formula & space group & case & functional & remark & total-energy difference E − E(ordered R3m) [meV per atom] \\
\hline
Bi3SbTe6 & R-3m & R-3m order with 17% unlike pairs & MS-B86bl & doubtful: it includes the strain energy of another functional's geometry & -0.110 \\
ordered W0.5Mo0.5O3 & P3m1 & P3m1 order with 33% unlike pairs & DFT (PBEsol) & - & -0.625 \\
TaRuCu3Pt & Cm & Cm order with 42% unlike pairs & BLYP & doubtful: it includes the strain energy of another functional's geometry & -0.055 \\
Bi3InSe6 & R-3m & R-3m order with 0% unlike pairs & optPBE-vdW & doubtful: it includes the strain energy of another functional's geometry & 4.488 \\
Rb4BeAsP & Cm & - & optB88-vdW & doubtful: it includes the strain energy of another functional's geometry & -0.577 \\
SrLaAsSe & C2 & - & DFT (PBEsol) & - & 6.390 \\
Pb7Se3Te4 & R-3m & R-3m order with 29% unlike pairs & HSE06 hybrid DFT & doubtful: it includes the strain energy of another functional's geometry & -0.016 \\
ordered Mg0.75Hg0.25Te0.25Se0.75 & Imm2 & - & PBEsol+D3(BJ) & doubtful: it includes the strain energy of another functional's geometry & 2.343 \\